Calculated properties

compound  case  functional  result
gaseous SnCl2(NH2)2  name: diamidodichlorotin  ωB97M-V without VV10//ωB97X-D3(BJ)  μ_tot 1.76 D
gaseous SiCl2(CH3)2  -  ωB97X-D3(BJ)  μ_tot 2.48 D
gaseous Ti(NEtMe)(OMe)3  -  PBE0-D3(BJ)  molecular dipole 0.61 D; ε_HOMO -6.18 eV; calculated HOMO-LUMO energy gap 5.61 eV; E_ZPVE 616.4 kJ mol⁻¹; S°_298 582 J/(mol K); harmonic wavenumber of the strongest infrared band 1194 cm^-1
an isolated pair of neutral Te and Bi atoms  lowest electronic state found, positive if the Bi end is positive  scalar-relativistic r2SCAN  μ at 0.4 Å separation -1.25 D; μ at 0.45 Å separation 1.11 D; μ at 0.5 Å separation 1.21 D; μ at 0.6 Å separation -0.58 D; μ at 0.7 Å separation -0.18 D; μ at 0.8 Å separation 0.96 D
free pair of neutral nickel and cadmium atoms  lowest electronic state found, positive if the Cd end is positive  scalar-relativistic r2SCAN  μ at 2.2 Å separation 0.47 D; μ at 2.4 Å separation 0.65 D
an isolated pair of neutral Be and Zn atoms  lowest electronic state found, positive if the Zn end is positive  scalar-relativistic r2SCAN  μ at 0.35 Å separation -1.94 D; μ at 0.4 Å separation -2.27 D; μ at 0.45 Å separation -2.64 D; μ at 0.5 Å separation -2.92 D; μ at 0.6 Å separation -2.34 D; μ at 0.7 Å separation -1.21 D
gaseous InCl(NMe2)2  name: chlorobis(dimethylamido)indium  ωB97M-V without VV10//ωB97X-D3(BJ)  μ_tot 2.86 D
gaseous B(OH)2  -  PBE0-D3(BJ)  molecular dipole 1.55 D; ε_HOMO -5.85 eV; calculated HOMO-LUMO energy gap 4.39 eV; E_ZPVE 83.4 kJ mol⁻¹; S°_298 253 J/(mol K); harmonic wavenumber of the strongest infrared band 1472 cm^-1
gaseous Ir(MeCp)(CO)2  -  PBE0-D3(BJ)  molecular dipole 4.17 D; ε_HOMO -5.98 eV; calculated HOMO-LUMO energy gap 5.23 eV; E_ZPVE 340.5 kJ mol⁻¹; S°_298 443 J/(mol K); harmonic wavenumber of the strongest infrared band 2069 cm^-1
gaseous YCp2Br  -  PBE0-D3(BJ)  molecular dipole 3.76 D; ε_HOMO -6.63 eV; calculated HOMO-LUMO energy gap 4.95 eV; E_ZPVE 442.4 kJ mol⁻¹; S°_298 448 J/(mol K); harmonic wavenumber of the strongest infrared band 802 cm^-1
gaseous CoCl2(OH)  name: dichloro(hydroxo)cobalt  ωB97M-V without VV10//ωB97X-D3(BJ)  μ_tot 2.01 D
gaseous Bi(NMe2)2  name: bis(dimethylamido)bismuth  ωB97M-V without VV10//ωB97X-D3(BJ)  μ_tot 0.91 D
gaseous Ti(CF3)(NMe2)3  -  PBE0-D3(BJ)  molecular dipole 4.56 D; ε_HOMO -6.62 eV; calculated HOMO-LUMO energy gap 5.66 eV; E_ZPVE 679.7 kJ mol⁻¹; S°_298 595 J/(mol K); harmonic wavenumber of the strongest infrared band 2987 cm^-1
gaseous AlC2H8N, the monomer of Al3(NMe2)3H6  from the crystal with space group P21/c, 4 formula units per primitive cell  rev-vdW-DF2  total dipole moment μ_tot 1.05 D; lowest normal-mode frequency (harmonic) 203 cm^-1
gaseous Ir(NH2NH)(cod)  cod: 1,5-cyclooctadiene  ωB97X-D3(BJ)  μ_tot 2.69 D
gaseous Pd(CO)  name: carbonylpalladium  ωB97M-V without VV10//ωB97X-D3(BJ)  μ_tot 2.46 D